First-principles data

Formula & Space group & Case & Functional & Result & experiment \\
\hline
GeAl & Cmmm, #65 & - & PBEsol & a-axis lattice constant 2.849 angstrom; cell length b 5.024 angstrom; c-axis length 4.866 angstrom; theoretical density 4.750 g/cm^3; mean nearest-neighbor separation 2.819 angstrom & - \\
MgCd$_2$S$_3$ & P6$_3$mc, #186 & under 3 GPa & LDA & volume per atom 23 Å³/atom & - \\
MnAu$_2$ & I4/mmm, #139 & - & PBEsol & a-axis lattice constant 3.341 angstrom; c-axis length 8.597 angstrom; theoretical density 15.54 g/cm^3; mean nearest-neighbor separation 2.738 angstrom & a = 3.37 Å (MoSi2 type), density 15.33 g/cm³ (body-centred tetragonal, powder, Debye-Scherrer X-ray diffraction) \\
Mg$_3$Zn$_2$O$_5$ & R$\bar{3}$m, #166 & - & PBEsol & formation energy from the elements -2.2 eV atom⁻¹ & - \\